DFT results

With harmonic transition-state theory on rev-vdW-DF2, we obtain for the reaction Si3H8* → SiH3SiH2* + SiH3* on Mo/Si-terminated tetragonal MoSi2(110) (remark: this method missed its lab check on barriers; an adsorbate has partly split; it probably has a faster way to split) a log10 of the forward rate coefficient in s⁻¹ at 200 °C of 11.4, a log10 of the forward rate coefficient in s⁻¹ at 300 °C of 11.5, a log10 of the forward rate coefficient in s⁻¹ at 400 °C of 11.7 and a common logarithm of the rate constant of the back reaction in s⁻¹ per site, at 300 °C and unit coverages of 11.2.

With harmonic transition-state theory on optB88-vdW//rev-vdW-DF2, we obtain for the decomposition of N<sub>2</sub>H<sub>4</sub>* to NH<sub>2</sub>NH* + H* over Ru(0001) in the presence of coadsorbed cyclopentadienyl (Cp) at 1.3 nm⁻² (supercell area of 1.59 nm²) (remark: the same calculation in rev-vdW-DF2 missed its lab check on clean surfaces' barriers) a log10 of the forward rate coefficient in s⁻¹ at 200 °C of 5.3, a log10 of the forward rate coefficient in s⁻¹ at 300 °C of 6.7, a log10 of the forward rate coefficient in s⁻¹ at 400 °C of 7.7 and a common logarithm of the rate constant of the back reaction in s⁻¹ per site, at 300 °C and unit coverages of -0.3.

With harmonic transition-state theory on r2SCAN+rVV10//rev-vdW-DF2, we obtain for the decomposition of CO* into C* and O* over Rh(111) with a pre-existing adlayer of 6.0 CO/nm² (supercell area of 1.01 nm²) (remark: the same calculation in rev-vdW-DF2 missed its lab check on clean surfaces' barriers; the slab's lower magnetic state isn't used) a log10 of the forward rate coefficient in s⁻¹ at 200 °C of -19.5, a log10 of the forward rate coefficient in s⁻¹ at 300 °C of -14.0, a log10 of the forward rate coefficient in s⁻¹ at 400 °C of -10.2, a common logarithm of the rate constant of the back reaction in s⁻¹ per site, at 300 °C and unit coverages of -2.0 and a log10(reaction probability per collision from the gas) at 300 °C, site blocking by the layer ignored of -11.9.

Calculations on *CH<sub>2</sub>CH(CH<sub>2</sub>)O + *O → *CH<sub>2</sub>CH(CH)O + *OH on Mo(321) with harmonic transition-state theory on rev-vdW-DF2 (remark: this method missed its lab check on barriers) yield a common logarithm of the rate constant of the forward reaction in s⁻¹ per site, at 200 °C and unit coverages of -4.8, a common logarithm of the rate constant of the forward reaction in s⁻¹ per site, at 300 °C and unit coverages of -1.7, a common logarithm of the rate constant of the forward reaction in s⁻¹ per site, at 400 °C and unit coverages of 0.5 and a common logarithm of the rate constant of the back reaction in s⁻¹ per site, at 300 °C and unit coverages of 3.1.